Crystal  Space group  Theory  Calculated band-gap energy [eV]
CaAuBF$_{10}$  R$\bar{3}$  HSE06  4.22